Task: estimate the PBEsol with the coupling to phonons result for Ti8N7 in Fm-3m.
Answer: Sommerfeld constant γ 51.61 mJ/(mol K²)

Task: estimate the PBEsol with the coupling to phonons result for Ba<sub>3</sub>Bi<sub>4</sub>O<sub>12</sub> in Im-3.
Answer: Sommerfeld constant γ 6.00 mJ/(mol K²)